We ran PET-OMat-S (machine-learned potential) on Ba2Ni2Pt (P-3m1) and found that its ΔE$_{mix}$ vs. P$\bar{3}$m1 Ba$_{2}$Ni$_{3}$ and P$\bar{3}$m1 Ba$_{2}$Pt$_{3}$ is -83.89 meV atom⁻¹.